Calculated properties

1. (100) face of bare copper, ordered monolayer of the carboxylic acid C5H10O2 (R-COOH → RCOO* + ½ H2, R = butyl), surface density 5.26 molecules per nm², 2 in each cell: rev-vdW-DF2 (remark: this kind of calculation missed its lab check; such changes were mostly too negative) WF shift vs. uncoated substrate -0.91 eV
2. clean monoclinic HfO$_2$($\bar{1}$11), ordered monolayer of the thiol C11H24OS (R-SH → RS* + H*, R = 11-hydroxyundecyl, H* on a surface anion), surface density 2.29 molecules per nm², 1 in each cell: optB88-vdW on rev-vdW-DF2 geometries (remark: this kind of calculation missed its lab check; such changes were mostly too negative) change in work function after coating, taken as the vacuum-level step with band bending neglected -1.39 eV
3. hydroxylated α-Al$_2$O$_3$(0001) surface with 15.3 bridging OH groups per nm², ordered monolayer of the silanetriol C12H12O3Si (O-H* + R-Si(OH)3 → O-Si(OH)2R* + H2O, R = biphenyl-4-yl), surface density 3.41 molecules per nm², 2 in each cell: optB88-vdW on rev-vdW-DF2 geometries (remark: this kind of calculation missed its lab check; such changes were mostly too negative; the silanes aren't cross-linked) change in work function after coating, taken as the vacuum-level step with band bending neglected 0.53 eV
4. bare monoclinic ZrO2(-111), ordered monolayer of the phosphonic acid C6H7O3P (R-PO(OH)2 → RPO3H* + H*, R = phenyl, H* on a surface anion), 4.51 molecules per nm², 2 per cell: rev-vdW-DF2 (remark: this kind of calculation missed its lab check; such changes were mostly too negative) change in work function after coating, taken as the vacuum-level step with band bending neglected -1.27 eV
5. bare anatase TiO2(101), ordered monolayer of the phosphonic acid C4H11O3P (R-PO(OH)2 → RPO3H* + H*, R = butyl, H* on a surface anion), 3.45 molecules per nm², 2 per cell: r2SCAN+rVV10 on rev-vdW-DF2 geometries (remark: this kind of calculation missed its lab check; such changes were mostly too negative) change in work function after coating, taken as the vacuum-level step with band bending neglected -1.39 eV
6. clean Cu$_2$O(111), ordered monolayer of the amine C12H27N (R-NH2 → RNH2*, R = dodecyl), surface density 4.84 molecules per nm², 3 in each cell: optB88-vdW on rev-vdW-DF2 geometries (remark: this kind of calculation missed its lab check; such changes were mostly too negative; a non-stoichiometric surface may be more stable; not every molecule is bonded to the surface; includes a rearrangement of the surface) change in work function after coating, taken as the vacuum-level step with band bending neglected -2.42 eV
7. bare wurtzite ZnO(10-10), ordered monolayer of the thiol C10H5F17S (R-SH → RS* + H*, R = 1H,1H,2H,2H-perfluorodecyl, H* on a surface anion), surface density 2.98 molecules per nm², 1 in each cell: optB88-vdW on rev-vdW-DF2 geometries (remark: this kind of calculation missed its lab check; such changes were mostly too negative) change in work function after coating, taken as the vacuum-level step with band bending neglected 0.35 eV
8. clean monoclinic WO$_3$(001), ordered monolayer of the sulfonic acid C12H26O3S (R-SO3H → RSO3* + H*, R = dodecyl, H* on a surface anion), surface density 1.84 molecules per nm², 1 in each cell: optB88-vdW on rev-vdW-DF2 geometries (remark: this kind of calculation missed its lab check; such changes were mostly too negative; protons moved, so the layer isn't quite the equation's product) change in work function after coating, taken as the vacuum-level step with band bending neglected -0.61 eV
9. Si(111), with one H on each top Si atom, ordered monolayer of the alkene C14H25F3 (Si-H* + R-CH=CH2 → Si-CH2CH2R*, R = 12,12,12-trifluorododecyl), 3.13 molecules per nm², 2 per cell: BEEF-vdW on rev-vdW-DF2 geometries (remark: this kind of calculation missed its lab check; such changes were mostly too negative) change in work function after coating, taken as the vacuum-level step with band bending neglected -0.10 eV
10. SiO$_2$(0001) (α-quartz, 9.7 geminal SiOH/nm²), ordered monolayer of the aminosilane C12H29NSi (O-H* + R-SiMe2(NMe2) → O-SiMe2R* + HNMe2, R = octyl), surface density 1.95 molecules per nm², 2 in each cell: r2SCAN+rVV10 on rev-vdW-DF2 geometries (remark: this kind of calculation missed its lab check; such changes were mostly too negative) change in work function after coating, taken as the vacuum-level step with band bending neglected -0.91 eV
11. clean TiN(100), ordered monolayer of the thiol C6H6S (R-SH → RS* + ½ H2, R = phenyl), surface density 3.2 molecules per nm², 2 in each cell: BEEF-vdW on rev-vdW-DF2 geometries (remark: this kind of calculation missed its lab check; such changes were mostly too negative) WF shift vs. uncoated substrate 1.14 eV
12. (0001) face of bare ruthenium, ordered monolayer of the alkyne C20H38 (R-C≡CH → RCC* + ½ H2, R = octadecyl), surface density 4.54 molecules per nm², 2 in each cell: BEEF-vdW on rev-vdW-DF2 geometries (remark: this kind of calculation missed its lab check; such changes were mostly too negative) WF shift vs. uncoated substrate -1.21 eV
13. (110) face of bare molybdenum, ordered monolayer of the carboxylic acid C11H5F17O2 (R-COOH → RCOO* + ½ H2, R = 1H,1H,2H,2H-perfluorodecyl), surface density 3.58 molecules per nm², 1 in each cell: optB88-vdW on rev-vdW-DF2 geometries (remark: this kind of calculation missed its lab check; such changes were mostly too negative; noisy by about 0.05 eV; a carboxylate has bent over, and binds through its carbon too) WF shift vs. uncoated substrate 0.81 eV
14. (0001) face of bare cobalt, ordered monolayer of the sulfonic acid C18H38O3S (R-SO3H → RSO3* + ½ H2, R = octadecyl), surface density 4.76 molecules per nm², 1 in each cell: BEEF-vdW on rev-vdW-DF2 geometries (remark: this kind of calculation missed its lab check; such changes were mostly too negative) WF shift vs. uncoated substrate -1.82 eV
15. (110) face of bare tungsten, ordered monolayer of the phosphonic acid C11H25O3P (R-PO(OH)2 → RPO3H* + ½ H2, R = undecyl), surface density 4.72 molecules per nm², 1 in each cell: rev-vdW-DF2 (remark: this kind of calculation missed its lab check; such changes were mostly too negative) WF shift vs. uncoated substrate -3.08 eV
16. (111) face of bare iridium, ordered monolayer of the phosphonic acid C12H27O3P (R-PO(OH)2 → RPO3H* + ½ H2, R = dodecyl), surface density 4.49 molecules per nm², 2 in each cell: BEEF-vdW on rev-vdW-DF2 geometries (remark: this kind of calculation missed its lab check; such changes were mostly too negative) WF shift vs. uncoated substrate -2.49 eV